First-principles data

* Mg2MoO4 [P4122]: r2SCAN+U and HSE06 static dielectric constant 10
* KIn(TeO3)2 [Pnma]: DFT-r2SCAN static dielectric constant 9
* InAsSe [Pnma]: r2SCAN and r2SCAN+rVV10 static dielectric constant 13
* ordered Sn0.5Ge0.25Si0.25 [I-42d]: DFT-r2SCAN static dielectric constant 18
* MgZnRhO4 [Imma]: PBEsol+U static dielectric constant 13
* ordered Ge0.5Si0.5S2 [I-4]: DFT-r2SCAN static dielectric constant 8
* BaRuTeO6 [P312]: r2SCAN and HSE06 static dielectric constant 10
* ordered SrTe0.2Se0.8 [I4/m]: r2SCAN and r2SCAN+rVV10 static dielectric constant 10
* Mg10Si3O14F4 [Pnnm]: DFT-r2SCAN static dielectric constant 8
* HfMoO4 [C2/m]: r2SCAN+U and HSE06 static dielectric constant 27
* ludwigite (Mg2FeO2(BO3)): r2SCAN+U and HSE06 static dielectric constant 11
* CdGeN2 [Pna21]: DFT-r2SCAN static dielectric constant 11
* AuSbSe [C2/c]: r2SCAN and r2SCAN+rVV10 static dielectric constant 31
* Sr2CuF6 [Cmce]: r2SCAN and HSE06 static dielectric constant 6
* K7TaAs4 [Pmn21]: r2SCAN and r2SCAN+rVV10 static dielectric constant 10
* CH4N3Rb [Pnma]: r2SCAN and r2SCAN+rVV10 static dielectric constant 7
* CaPtGeO6 [P-31c]: PBEsol+U static dielectric constant 29
* Y6FeSi2S14 [P3]: r2SCAN and HSE06 static dielectric constant 16
* SbAsP2 [Cm]: r2SCAN and r2SCAN+rVV10 static dielectric constant 20
* CaZn(CO3)2 [R-3]: DFT-r2SCAN static dielectric constant 9
* ordered Mg0.75Hg0.25Se [P-43m]: r2SCAN and r2SCAN+rVV10 static dielectric constant 9
* LaY3Sc4O12 [Pm]: DFT-r2SCAN static dielectric constant 27
* LiAlO2 [I41/amd]: DFT-r2SCAN static dielectric constant 14
* zinc-blende aluminum monophosphide [F-43m]: DFT-r2SCAN static dielectric constant 9 [experimental value: static permittivity 9.8 (zincblende, 298 K)]
* Gd(SeO3)Cl [Pnma]: r2SCAN and HSE06 static dielectric constant 9
* AgNb(PO4)2 [C2/m]: DFT-r2SCAN static dielectric constant 10
* LaAlWO6 [P312]: DFT-r2SCAN static dielectric constant 27
* BiAlTeO6 [P-31c]: DFT-r2SCAN static dielectric constant 23
* spiroffite-type Co2Te3O8: r2SCAN+U and PBEsol+U static dielectric constant 16
* ordered In0.25Al0.75Sb [P-43m]: r2SCAN and r2SCAN+rVV10 static dielectric constant 12
* AgSc(SO4)2 [C2/m]: DFT-r2SCAN static dielectric constant 10
* Sr(BrO3)2·H2O [C2/c]: DFT-r2SCAN static dielectric constant 9